Computed values

Formula & Space group & System & Functional & Remark & ¹¹⁵In isotropic hyperfine constant [MHz] & ¹¹⁵In dipolar hyperfine coupling T (A∥ = A_iso + 2T) [MHz] \\
\hline
zinc-blende indium monophosphide & - & defect pair of an interstitial H atom and an O atom occupying a P lattice site, charge +1, spin 1/2, about C3v symmetry, nucleus: In with 1 H at 2.42 Å and 3 P at 2.54 Å, 2.42 Å from the atom with the most spin & DFT-HSE06 & this charge is never the stable one; the isotropic part lacks core polarization & 1215 & 130 \\
bixbyite diindium trioxide & - & defect pair of a Zn atom occupying an In lattice site and a Ti atom occupying an In lattice site, charge +1, spin 1/2, on the In site with 6 O at a mean 2.19 Å and the In site with 6 O at a mean 2.19 Å, about C1 symmetry, nucleus: In with 6 O at 2.12 to 2.26 Å, 2.26 Å from the atom with the most spin & PBEsol on HSE06 geometries & a lower, rearranged state exists; the isotropic part lacks core polarization & -56.8 & -1.79 \\
monoclinic ZrO2 & P21/c & In on Zr's site, charge 0, spin 1/2, about C1 symmetry, nucleus: In with 6 O at 2.10 to 2.36 Å, part of the defect, 2.5 Å from the atom with the most spin & DFT-HSE06 & a lower, rearranged state exists; the isotropic part lacks core polarization & -128 & 2.53 \\
indium gallium zinc oxide & P2/m, no. 10 & interstitial F atom, Ga and Zn ordered in rows, charge +2, spin 3/2, about Cs symmetry, nucleus: In with 6 O at 2.14 to 2.25 Å, 7.38 Å from the atom with the most spin, mean of 2 alike & PBEsol on HSE06 geometries & the isotropic part lacks core polarization & -4.74 & 0.09 \\
rutile tin(IV) oxide & P4₂/mnm, no. 136 & In atom occupying a Sn lattice site, charge +1, spin 1, about C2v symmetry, nucleus: In with 6 O at 2.06 to 2.31 Å, part of the defect, 2.3 Å from the atom with the most spin & DFT-HSE06 & the isotropic part lacks core polarization & -44.6 & -1.10 \\